Calculations on a Si atom (bonded to 3 H and Cl, and to O of the surface) of intact adsorbed SiH3Cl on amorphous HfO2 with 6.7 OH per nm² (coverage 0.84 per nm²) with r2SCAN ΔSCF on r2SCAN+rVV10 geometries (remark: not checked against measurements; one small patch, and a learned potential made the glass; at best metastable, as a reacted form is lower) yield a Si 2p3/2 BE shift from the gas-phase SiH3Cl value for Si with bonds to 3 H and Cl of -2.35 eV, a silicon 2p3/2 initial-state core-level shift relative to Si bonded to 3 H and Cl in gaseous SiH3Cl of -0.56 eV and a screening contribution to the Si 2p3/2 CLS relative to gas-phase SiH3Cl (Si bonded to 3 H and Cl) of -1.79 eV. Calculations on the band of the skeletal bend at CH bonded to two C and Ru (mixed with the antisymmetric Ru-C stretch of CH bonded to two C and Ru; the lower in wavenumber of 2 such; 2 modes per cell) at the reacting site before the step O-Ru(C5H5)* + HCOOH → O-Ru(O2CH)* + CpH (earlier: RuCp2 binds at O-H and loses Cp as CpH) on (101) surface of α-cristobalite SiO2 with 4.9 Q³ silanols/nm² (cell area 1.6 nm²) with r2SCAN+rVV10 yield a weight of the assigned motion in the band of 59 %. With DD-RSH-CAM, we obtain for platinum incorporated on the hafnium sublattice (Pt(Hf)) in ZrHfO4 (P-1, No. 2) (alloy with ordered site occupancies) a dNN(Pt–O) at q = +2 of 1.92 Å, a Pt dopant offset from the lattice site at q = +2 of 0.07 Å, a dNN(Pt–O) at q = +1 of 1.95 Å, a Pt dopant offset from the lattice site at q = +1 of 0.34 Å, a dNN(Pt–O) at q = 0 of 1.94 Å and a Pt dopant offset from the lattice site at q = 0 of 0.29 Å. With binary-encounter-Bethe (BEB) theory on G0W0 levels//ωB97X-D3(BJ), we obtain for gaseous Si(NMe2)3(NEtMe) (name: tris(dimethylamino)(ethylmethylamino)silane) (remark: not checked against measurements) a k_ion (Maxwellian electrons, kBT = 2 eV) of 1.5e-15 m³/s, a k_ion (Maxwellian electrons, kBT = 3 eV) of 9.9e-15 m³/s, a k_ion (Maxwellian electrons, kBT = 5 eV) of 5.8e-14 m³/s and a k_ion (Maxwellian electrons, kBT = 10 eV) of 2.9e-13 m³/s.